| Formula | Space group | System | Functional | Remark | Result |
|---|---|---|---|---|---|
| LuZrFeGe2 | C2/m | in the unit cell of ScZrFeGe2 | WC | - | density of states within about 0.2 eV of the Fermi level 0.675 states/eV per atom |
| Pb2CdSnSe2S2 | Pm | -1.6% (100) biaxial strain | DFT (r2SCAN) | - | longest distance from Pb to its first shell of neighbours 3.136 Å; strain normal to the (100) plane 1.581 % |
| CaSb | P6_3/mmc | +1.5% (0001) biaxial strain | DFT-PBEsol | doubtful: the k-mesh, or the interpolation on it, may be too coarse | volume 32 Å³/atom |
| Rb2KNb3O9 | P3m1 | at p = 3 GPa | DFT-PBEsol | - | onset of strong absorption (10 per μm) 3.053 eV; reflectance at 589 nm 20.63 %; refractive index at 589 nm 2.664; extinction coefficient at 589 nm 0.000; refractive index at 193 nm 1.515; extinction coefficient at 193 nm 0.266 |
| ordered In0.6Al0.4As0.6Sb0.4 | Imm2 | - | r2SCAN+D3(BJ) | - | onset of strong absorption (10 per μm) 1.960 eV; reflectance at 589 nm 36.99 %; refractive index at 589 nm 4.000; extinction coefficient at 589 nm 0.625; refractive index at 193 nm 1.096; extinction coefficient at 193 nm 2.321 |
| SrY4Ag5 | P4/mmm | - | PBEsol+SOC | doubtful | density of states within about 0.2 eV of the Fermi level 0.698 states/eV per atom |
| Hf3Sc3CoSb2 | P-62m | - | DFT-PBEsol | - | volume 21 Å³/atom |
| MnPd2Ag | P4/mmm | at 16 GPa | HSEsol | - | computed band gap 0.0 eV |